First-principles data

Q: What does r2SCAN+rVV10 give for the cubic CuAu3(100)/cubic BaSnO3(100) interface?
A: The shortest film–substrate distance is 2.11 Å and the interfacial dipole energy is 0.70 eV.

Q: What does r2SCAN+rVV10 give for the cubic ThNiSn(110)/cubic CaF2(110) interface?
A: The work per unit area to separate the interface into two free surfaces is 0.87 J/m², the shortest film–substrate distance is 2.35 Å and the interfacial dipole energy is 1.52 eV.

Task: estimate the r2SCAN+rVV10 result for the tetragonal AgGaS2(110)/tetragonal MgSiAs2(110) interface.
Answer: reversible work per unit area to separate the interface into two free surfaces 1.51 J/m², shortest cross-interface distance d_min 2.20 Å and dipole at the interface 0.29 eV

Task: estimate the r2SCAN with HSE06 band edges result for FeGe in contact with Si(111).
Answer: φBn 0.46 eV and φBp 0.66 eV